Simulation summary

According to r²SCAN, Ti2VC2 in Cmcm has a mean atomic volume of 10.7 Å^3/atom.

At the r²SCAN level, Ir$_6$HfSc$_5$ in Immm shows a ħω_p of 5.09 eV, a v$_F$,rms of 5.78 ×10⁵ m/s, a ρλ of 12.2 ×10⁻¹⁶ Ω m², a minimum unscreened plasma frequency of 2.92 eV, a largest principal value of ω$_p$ of 5.92 eV and a ρλ product along the best axis of 8.95 ×10⁻¹⁶ Ω m².